Computed values

r2SCAN+rVV10 gives the non-polar Pbcn phase of Hf0.75Zr0.25O2 with 6.25% of the cations replaced by Ti (fully relaxed, single Hf23Zr7Ti2O64 SQS) an effective coordination number of titanium of 5.6, a mean bond distance of Ti to its bonded neighbours of 1.967 Å, an effective coordination number of hafnium of 5.8, a mean bond distance of Hf to its bonded neighbours of 2.079 Å, an effective coordination number of zirconium of 5.8 and a mean bond distance of Zr to its bonded neighbours of 2.095 Å.